compound; case; method; remark; transition level above valence band of β-Ga2O3 (+5/+4) [eV]
C on O's site with added H near the interface of amorphous SiO2 on β-Ga2O3(-201); 3.2 Å into the β-Ga2O3 from interface 1; HSE; "one site in one model; one charge is only metastable; the passivant doesn't stay bonded at the defect; includes a wider rearrangement of the stack; an unsure charge correction; its depth differs with its charge; this method missed its lab check"; 4.62